When ordered CdS0.8Te0.2 (space group R3m) is calculated with r²SCAN (remark: doubtful: the gap is so narrow that the bands may be inverted), the effective mass of electrons is 0.11 mₑ.
When ordered Mg0.4Zn0.6O (space group R3m) is calculated with GGA-PBEsol (remark: doubtful), the ε(0) is 8.2.
We ran vdW-DF-cx on MnPt8 (space group I4/mmm) (+4.5% shear strain between [100] and [001]) and found that its net spin moment is 0.49 μB per atom.
When Nb6SnBi (space group Pm-3) is calculated with HSE, the DOS near E_F (about ±0.2 eV) is 0.726 states/eV per atom.
When CuBiS2 (space group Pnma) is calculated with GGA-PBEsol (remark: without LO-TO splitting), the highest phonon wavenumber at q = 0 (without LO–TO splitting) is 324 cm⁻¹.
When In3PSb2 (space group Pmm2) is calculated with PET-OMat-S (machine-learned potential) (remark: without LO-TO splitting), the highest phonon wavenumber at q = 0 (without LO–TO splitting) is 285 cm⁻¹.
We ran r²SCAN on Ba2Co3IrCu2 (space group Pm) and found that its formation energy from the elements is 0.06 eV per atom.
When Pb3SnS2Te2 (space group P3m1) (at 6 GPa) is calculated with HSE, the average volume per atom is 26.9 Å³/atom.
When LiSc2NbO6 (space group R3) is calculated with PBEsol0+SOC, the average volume per atom is 11.2 Å³/atom.
When RbLi2BiBr5Cl (space group P1) is calculated with GGA-PBEsol, the ε(0) is 8.9.
We ran GAM on In2GaAl2Sb5 (space group R3m) (at 2 GPa) and found that its average volume per atom is 32.3 Å³/atom.
We ran HSE on Rb4MgP2 (space group R-3m) (on the lattice of Rb4CdP2) and found that its calculated smallest valence-to-conduction band gap at the same k-point is 1.208 eV.